Calculated properties

Q: What does ωB97X-D3(BJ) give for the transition state of the gas-phase protolysis TaHF4 + H2 → TaH2F3 + HF (singlet path)?
A: The Ta-F distance (breaking bond) is 2.24 Å, the Mayer bond index of the breaking Ta···F bond is 0.37, the H···H distance (breaking bond) is 1.19 Å, the MBO of the breaking H–H bond is 0.25, the d(Ta–H) of the forming bond is 1.88 Å and the Mayer bond order of the incipient Ta···H bond is 0.69.